(111) face of bare nickel, ordered monolayer of the carboxylic acid C7HF5O2 (R-COOH → RCOO* + ½ H2, R = pentafluorophenyl), surface density 3.21 molecules per nm², 2 in each cell
functional: rev-vdW-DF2
remark: not checked against measurements; uncertain by about 0.2 μB
change in the ferromagnetic slab's spin moment on coating: 0.1 μB per molecule